Sb2Te3 (R-3m, rhombohedral), at 4 GPa by PBE+D3 → lowest optical phonon at the zone centre (negative if imaginary) 63.56 cm⁻¹
Si2Mo2CN (Cmmm, orthorhombic) by MACE-MPA-0 (machine-learned potential) (remark: doubtful: it relaxed to a cell whose proportions differ from the given one's by over 8%) → lowest optical phonon at the zone centre (negative if imaginary) -341.5 cm⁻¹